Simulation summary

Formula & Space group & System & Method & Remark & Result \\
\hline
rutile TiO2 with 1 Be for Ti and 2 F for O in 8 formula units & - & lowest arrangement found, stress-free, space group Cm, the ideal rutile cell's axes a ≤ b & PBEsol on r2SCAN+rVV10 geometries & not checked against measurements & ⟨Z*_aa⟩ of Ti 5.66 e; avg. Ti Born effective charge (BEC, bb component) 5.58 e; mean Born effective charge Z*_cc of Ti 6.98 e; ⟨Z*_aa⟩ of Be 2.41 e; avg. Be Born effective charge (BEC, bb component) 1.75 e; mean Born effective charge Z*_cc of Be 2.77 e \\
InGaZnO4 & P2/m & substitutional silicon on the gallium site neighboring a missing indium atom, Ga and Zn ordered in rows, charge -1, spin 1/2, on the In site with 6 O at a mean 2.19 Å, about C1 symmetry & DD-PBE0 on HSE06 geometries & - & combined contribution of all gallium atoms to the net spin magnetisation 0.00 electrons; combined contribution of all indium atoms to the net spin magnetisation -0.01 electrons; combined contribution of all oxygen atoms to the net spin magnetisation 1.01 electrons; combined contribution of all silicon atoms to the net spin magnetisation 0.00 electrons; combined contribution of all zinc atoms to the net spin magnetisation 0.01 electrons \\
a bilayer of MoSSe (S-Mo-Se from the bottom) in AbA BcB stacking & - & sites lettered from the bottom, anions in capitals & HSE06 on r2SCAN+rVV10 geometries & not checked against measurements & valence band maximum at the Γ point with respect to the top-surface vacuum level -4.894 eV; fraction of the VBM state localized on layer 1 from the bottom 80 %; fraction of the VBM state localized on layer 2 from the bottom 20 %; CBM energy at the K point referenced to the top-surface vacuum level -3.635 eV; fraction of the CBM probability density in layer 1 from the bottom 0.00 %; fraction of the CBM probability density in layer 2 from the bottom 100 % \\
intermediate in the aqueous oxidation of the Si-Ge bond of Si(OH)3-GeH3 (a cluster model of SiGe) by H2O2 & - & 3 further explicit waters, etchant at 1 mol/L, multistep oxidation; at this point: adduct & B3LYP-D4/C-PCM & - & d(Si–Ge) for the bond to the leaving group 2.426 angstrom \\
BF3 adsorbed on the clean Ta(110) surface & - & coverage 0.81 per nm², intact & rev-vdW-DF2 & the same calculation in r2SCAN+rVV10 missed its lab check & electronic adsorption energy ΔE_ads, exothermic negative -0.75 eV \\
Cu & Fm-3m & Cu migration by the vacancy mechanism, self-diffusion & RPBE on r2SCAN geometries & - & activation energy of diffusion with equilibrium vacancies 1.64 eV \\
gas-phase reaction e + C3F6 → CF3CFCF⁺ + F + 2e with rearrangement of the fragment ion & - & parent molecule: hexafluoropropene & r2SCAN-D4//ωB97X-D3(BJ) & - & thermodynamic threshold energy at 0 K 12.59 eV \\
O vacancy with 2 neighboring O replaced by 2 N, near the a-HfO2/a-In2O3 interface & - & 0.6 Å into the amorphous In2O3 from interface 1 & HSE06 & one site in one model; the defect moves or rebonds away from this site & total spin magnetic moment (q = +3) 1 μ_B; maximum Hirshfeld spin moment on a single atom (N), charge state +3 0.49 μ_B \\
Si & - & gold on a lattice site, charge 0, spin 1/2, about C1 symmetry, nucleus: Si with 3 Si at 2.33 to 2.36 Å and 1 Au at 2.44 Å, with the most spin & HSE06 & not the lowest state that a search found; the ground state is unsure & Voronoi atomic spin population ρ 0.216 electrons; spin-up minus spin-down s occupation in the atom's PAW sphere 0.012 electrons; p-orbital spin population in the atom's PAW sphere 0.082 electrons; N_d↑ − N_d↓ in the atom's PAW sphere 0.001 electrons \\
amorphous In-Ga-Zn-O (In:Ga:Zn = 3:1:1) & - & Ga atom (bonded to 4 O; 3.21 Å from the defect) at an O vacancy holding one H (charge -1; as H on metal; the missing O was bonded to 2 In and 2 Zn; nearest metals Zn at 2.0 Å, In at 2.3 Å, In at 2.4 Å, Ga at 2.5 Å and Zn at 2.6 Å) & HSE06 on r2SCAN geometries & such values missed their lab check; a learned potential made the glass; it may ionize in a larger cell; metals trap two of the electrons, and in HSE06 such forms are almost never as stable as charge +1 & C_Q(⁷¹Ga) 14.0 MHz \\
pristine aluminum (111) substrate & - & Mo atom (in Cl3MoO; bonded to O and 3 Cl, and to 3 Al of the surface) of the adsorbed product of the step MoOCl4 → MoOCl3* + Cl*, coverage 0.91 per nm² & PBEsol ΔSCF on r2SCAN+rVV10 geometries & not checked against measurements; the product may have lower forms; less sure for a transition metal in a compound & Mo 3d5/2 core-electron binding energy shift (ΔCEBE) relative to Mo attached to O and 4 Cl in an isolated MoOCl4 molecule, after adding the adsorbate-free slab's work function -6.79 eV \\
monoclinic HfO2 & P21/c & Se on O's site, on the 4e site with 3 Hf + 1 O neighbours at a mean 2.19 Å & HSE06 & a further charge may be stable; a charge may not be stable & lowest stable charge state -2 e \\
the gas-phase oxidative addition CuCl + H2 → CuH2Cl & - & - & ωB97M-V//ωB97X-D3(BJ) & - & tunneling factor κ from the Eckart model at 100 °C for the triplet pathway's highest transition state 3.8; tunneling factor κ from the Eckart model at 200 °C for the triplet pathway's highest transition state 2.1; tunneling factor κ from the Eckart model at 300 °C for the triplet pathway's highest transition state 1.7; tunneling factor κ from the Eckart model at 400 °C for the triplet pathway's highest transition state 1.4 \\
imidazole adsorbed on amorphous Si2N2O with 1.7 NH2, 3.4 OH and 3.4 NH per nm² & - & coverage 0.85 per nm², intact & r2SCAN+rVV10 & one small patch, and a learned potential made the glass; the surface is metastable, as it has a lower form & min. d(H···N), H-bond with surface O-H as the donor 1.77 angstrom; largest change in N-H bond length on adsorption 0.015 angstrom; largest change in C-N bond length on adsorption -0.015 angstrom \\
low-cristobalite SiO2 (101) facet terminated by single silanols at 4.9/nm² & - & N atom (in C2H8NSi; bonded to H, C and Si; accepting an H bond from O, donating an H bond to O) of the adsorbed product of the step O-SiH2(NEt2)* → O-SiH2(NHEt)* + CH2=CH2 (earlier: SiH2(NEt2)2 binds at O-H and loses NEt2 as HNEt2), coverage 0.61 per nm² & r2SCAN on r2SCAN+rVV10 geometries & the product may have lower forms & N Bader charge (ground state) -1.57 e; net Bader charge of the core-ionized nitrogen atom, core-hole charge included -1.35 e; extra electrons in the adsorbate's Bader volumes with the core hole relative to the ground state (overestimate of charge transfer) 0.14 \\
elementary step CH3NH2* + * → CH3* + NH2* on Ru(10-15) & - & - & harmonic transition-state theory on r2SCAN+rVV10//rev-vdW-DF2 & the same calculation in rev-vdW-DF2 missed its lab check on barriers & log10 of the forward rate constant in s⁻¹ at 200 °C -4.8; log10 of the forward rate constant in s⁻¹ at 300 °C -1.6; log10 of the forward rate constant in s⁻¹ at 400 °C 0.6; common logarithm of the rate constant of the back reaction in s⁻¹ per site, at 300 °C and unit coverages -11.9; common logarithm of the reaction probability per molecule striking the surface from the gas at 300 °C -3.4 \\
LaCl3 bulk & P63/m & etch reaction LaCl3(s) + 3 Hacac(g) → La(acac)3(g) + 3 HCl(g) & RPBE//r2SCAN+rVV10 & only r2SCAN+rVV10 has a lab check's verdict & total reaction energy per atom removed 1.15 eV \\
CHC adsorbed on the Ir(111) surface precovered with 3.9 × 10^14 O atoms/cm² & - & 1.03 nm² cell & rev-vdW-DF2 & this method missed its lab check on clean surfaces & formation energy relative to CH4(g) and H2(g) 2.87 eV; change in adsorption energy relative to the clean surface (positive = weaker binding) 0.36 eV \\
CH3N(CH2)CH3(ads) → CH3N(CH)CH3(ads) + H(ads) on Al-terminated Al3Ti(110) & - & - & r2SCAN+rVV10//rev-vdW-DF2 & the same calculation in rev-vdW-DF2 missed its lab check & E_a from the adsorbed reactant 1.02 eV \\
Si-terminated TiSi(210) slab with TiI4 adsorbed (bulk axes b < c < a) & - & - & r2SCAN+rVV10//rev-vdW-DF2 & the same calculation in rev-vdW-DF2 missed its lab check on binding energies & adsorption free energy in the harmonic approximation at 200 °C and 10 Pa -1.68 eV; adsorption free energy in the harmonic approximation at 300 °C and 10 Pa -1.40 eV; adsorption free energy in the harmonic approximation at 400 °C and 10 Pa -1.13 eV \\
AlHMe2 adsorbed on bare Co(0001) & - & coverage 1.19 per nm², reacted: split into AlCH3 (on Co), H (on Co) and CH3 (on Co), 1 Al-H and 1 Al-C bonds opened & rev-vdW-DF2 & the same calculation in r2SCAN+rVV10 missed its lab check; counts from the monomer, though the vapour can be largely dimers & reactive adsorption energy from the gas (negative if exothermic) -2.70 eV \\
aqueous conversion of [NbF5(H2O)2] (pentagonal bipyramidal, singlet) to [NbF5(H2O)] (octahedral, singlet) & - & balanced by liquid water & LC-ωPBE-D3(BJ)/SMD//B3LYP-D4 with no outer waters & not checked against measurements & change in standard Gibbs free energy at 25 °C -14.3 kJ/mol \\
non-polar Pbcn phase of HfO2 with 6.25% of the cations replaced by Gd and 1.56% of the O sites vacant for charge compensation & - & stress-free, one quasi-random Hf30Gd2O63 cell & r2SCAN & not checked against measurements & total energy difference with respect to the polar Pca2_1 polymorph 47.2 meV per formula unit \\
gaseous Pt(CO) & - & name: carbonylplatinum & B2GP-PLYP-D3(BJ)//ωB97X-D3(BJ) & not checked against measurements & vertical ionization potential 9.39 eV; vertical electron affinity (VEA) 1.13 eV; EA (adiabatic) 1.20 eV; anion VDE 1.20 eV \\